[r2SCAN+rVV10] Bi_5 on clean Si(100)-p(2×2) with buckled dimers, most stable structure located, not reacted with the substrate (remark: this method missed its lab check): binding energy per atom relative to isolated adatoms (positive = bound) = 0.46 eV, single-atom removal energy, referenced to an isolated adatom on the surface = 0.20 eV, cohesive energy per atom of the adsorbed cluster, including its bonding to the surface, vs. free atoms (positive = bound) = 3.18 eV, ΔE of fission into supported clusters of size 3 and 2 = -0.70 eV
[r2SCAN+rVV10] a 3-atom Sb cluster on Mo(110), with half a layer of O in threefold hollows (2×1), lowest form found, including any reaction with the surface (remark: this method missed its lab check; it reacts with the surface, and a lower structure may well be missing): binding energy per atom relative to isolated adatoms (positive = bound) = 0.42 eV, cohesive energy per atom of the adsorbed cluster, including its bonding to the surface, vs. free atoms (positive = bound) = 3.72 eV
[r2SCAN+rVV10] cluster of 3 Pt atoms on the clean rutile TiO2(110) surface, most stable structure located, not reacted with the substrate (remark: this method missed its lab check; depends on the slab's thickness): binding energy per atom relative to isolated adatoms (positive = bound) = 1.33 eV, single-atom removal energy, referenced to an isolated adatom on the surface = 2.26 eV, formation energy per atom with respect to bulk metal = 2.21 eV, cohesive energy per atom of the adsorbed cluster, including its bonding to the surface, vs. free atoms (positive = bound) = 3.90 eV
[r2SCAN+rVV10] a 4-atom Ti cluster on bare GaN(10-10), lowest form found, unreacted with the surface (remark: this method missed its lab check; the intact adatom is only metastable; rests on an intact structure that is metastable against reacting with the surface; the program warned about an electronic state; the flat form isn't level): binding energy per atom relative to isolated adatoms (positive = bound) = 0.00 eV, single-atom removal energy, referenced to an isolated adatom on the surface = -0.31 eV
[r2SCAN+rVV10] 2-atom Co nucleus on low-cristobalite SiO2(101) covered with 4.9 NH2 per nm², most stable structure located, not reacted with the substrate (remark: this method missed its lab check; rests on an intact structure that is metastable against reacting with the surface; the surface is metastable, as it has a lower form): binding energy per atom relative to isolated adatoms (positive = bound) = 0.37 eV, single-atom removal energy, referenced to an isolated adatom on the surface = 0.74 eV, cohesive energy per atom of the adsorbed cluster, including its bonding to the surface, vs. free atoms (positive = bound) = 1.90 eV
[RPBE] a 3-atom Mo cluster on W(110), with half a layer of O in threefold hollows (2×1), lowest form found, including any reaction with the surface (remark: the same calculation in r2SCAN+rVV10 missed its lab check; it reacts with the surface, and a lower structure may well be missing): binding energy per atom relative to isolated adatoms (positive = bound) = 1.11 eV
[rev-vdW-DF2] Ni_4 cluster on β-Si3N4(10-10) with 4.5 NH2 and 4.5 NH groups per nm², most stable structure located, not reacted with the substrate (remark: the same calculation in r2SCAN+rVV10 missed its lab check; may include a change of the surface itself; an atom lies within the surface): binding energy per atom relative to isolated adatoms (positive = bound) = 0.98 eV, single-atom removal energy, referenced to an isolated adatom on the surface = 1.39 eV
[r2SCAN+rVV10] supported Mg3 cluster on the bare (10-10) facet of ZnO in the wurtzite (B4) structure, most stable structure located, not reacted with the substrate (remark: this method missed its lab check; a larger cell may hold a lower, longer shape; rests on an intact structure that is metastable against reacting with the surface): binding energy per atom relative to isolated adatoms (positive = bound) = -0.10 eV, single-atom removal energy, referenced to an isolated adatom on the surface = -0.47 eV, formation energy per atom with respect to bulk metal = -0.13 eV, cohesive energy per atom of the adsorbed cluster, including its bonding to the surface, vs. free atoms (positive = bound) = 1.94 eV
[rev-vdW-DF2] a 2-atom Sb cluster on monolayer 1T-PtSe2, lowest form found, unreacted with the surface (remark: the same calculation in r2SCAN+rVV10 missed its lab check; the intact adatom is only metastable): binding energy per atom relative to isolated adatoms (positive = bound) = 1.11 eV, single-atom removal energy, referenced to an isolated adatom on the surface = 2.22 eV
[PBEsol] a 5-atom Ag cluster on Rh(111), lowest form found, unreacted with the surface (remark: the same calculation in r2SCAN+rVV10 missed its lab check): binding energy per atom relative to isolated adatoms (positive = bound) = 0.25 eV, single-atom removal energy, referenced to an isolated adatom on the surface = 0.39 eV, formation energy per atom with respect to bulk metal = 0.05 eV, cohesive energy per atom of the adsorbed cluster, including its bonding to the surface, vs. free atoms (positive = bound) = 3.04 eV, ΔE of fission into supported clusters of size 3 and 2 = 0.54 eV